DFT results

Task: estimate the r²SCAN result for PdAu2Zn2 (R-3m, No. 166).
Answer: compression modulus 141 GPa

Q: What does r2SCAN+rVV10 give for MnRhSb6 (C2/m, No. 12)?
A: The compression modulus is 67 GPa.

Q: What does r²SCAN give for BaPd4Sn4 (I4/m)?
A: The compression modulus is 84 GPa.

Q: What does r2SCAN+rVV10 give for Ag2BeSnSe4 (I-4)?
A: The compression modulus is 59 GPa.

Task: estimate the r²SCAN result for Mg4AuGa3 (P4/mmm, No. 123).
Answer: compression modulus 62 GPa

Q: What does r²SCAN give for SrCaPd2Ga4 (Amm2, No. 38)?
A: The compression modulus is 55 GPa.

Task: estimate the r²SCAN result for Ti2NbZn6 (P6/mmm).
Answer: compression modulus 125 GPa

Task: estimate the r²SCAN result for SmRhIn2 (Cmcm, No. 63).
Answer: compression modulus 93 GPa

Q: What does r²SCAN give for SrMgAuZn2 (Imm2)?
A: The compression modulus is 55 GPa.

Task: estimate the r2SCAN+rVV10 result for HfGeS4 (Cmc21, No. 36).
Answer: compression modulus 33 GPa

Q: What does r²SCAN give for CuSc5Se4 (I4/m)?
A: The compression modulus is 81 GPa.

Task: estimate the r²SCAN result for V6Mo5Ge (Immm, No. 71).
Answer: compression modulus 226 GPa

Q: What does r²SCAN give for ZnTeO3 (Pbca)?
A: The compression modulus is 57 GPa.

Q: What does r²SCAN give for La8Cu2Zn (C2/m, No. 12)?
A: The compression modulus is 34 GPa.

Task: estimate the r²SCAN result for Fe2Pd6Ga (Fmmm, No. 69).
Answer: compression modulus 171 GPa

Task: estimate the r²SCAN result for La3Zn8 (Immm).
Answer: compression modulus 65 GPa